First-principles data

PBEsol+DMFT gives an AlCo2Ru(110) slab in Fm-3m (slab thickness = 4.1 Å) a long-time d-shell moment in the paramagnet (maximum over sites) of 0.763 μB, a maximum equal-time d-shell moment of 1.586 μB and a quasiparticle mass renormalisation of 2.132.

PBEsol+DMFT gives P substituting for S (site 4 of 4) in Zr2CoS4 in Cm (12.5% P) a long-time d-shell moment in the paramagnet (maximum over sites) of 1.523 μB and a maximum equal-time d-shell moment of 1.827 μB.

PBEsol+DMFT predicts that a Pt7MnGe2(100) slab in I4/mmm (slab thickness = 3.9 Å) has a long-time d-shell moment in the paramagnet (maximum over sites) of 4.213 μB and a maximum equal-time d-shell moment of 4.281 μB.

PBEsol+DMFT gives a neutral Ag vacancy (VAg) (site 1 of 2) in ZnAg2FeO4 in P2/m (32-atom simulation cell) a long-time d-shell moment in the paramagnet (maximum over sites) of 3.806 μB and a maximum equal-time d-shell moment of 3.931 μB.

PBEsol+DMFT gives substitutional Mg on the Co site (MgCo) in AuCo2S4 in I41/amd (substitution level 1/8) a long-time d-shell moment in the paramagnet (maximum over sites) of 0.154 μB and a maximum equal-time d-shell moment of 1.331 μB.

PBEsol+DMFT predicts that L12 Pt3Co has a long-time d-shell moment in the paramagnet (maximum over sites) of 1.759 μB and a maximum equal-time d-shell moment of 1.986 μB.

PBEsol+DMFT gives L21 GaNi2Ta a long-time d-shell moment in the paramagnet (maximum over sites) of 0.057 μB, a maximum equal-time d-shell moment of 1.019 μB and a quasiparticle mass renormalisation of 1.200.

PBEsol+DMFT predicts that MgTiSiO5 in P1 has a long-time d-shell moment in the paramagnet (maximum over sites) of 0.034 μB and a maximum equal-time d-shell moment of 1.157 μB.